- Cu2MgSiSe2S2 (Pmn21), element: S: BSE on r²SCAN BSE core-exciton binding energy of the first S K-edge peak -0.9 eV, sulfur K-edge XANES linear dichroic signal 0.17 Mb
- Bi3O2S3 (No. 139), element: S, site: S3: BSE on r²SCAN BSE core-exciton binding energy of the first S K-edge peak 0.0 eV, sulfur K-edge XANES linear dichroic signal 0.83 Mb
- CsLa2AgS4 (No. 63), element: S, site: S1: BSE on r²SCAN BSE core-exciton binding energy of the first S K-edge peak -0.9 eV, sulfur K-edge XANES linear dichroic signal 0.17 Mb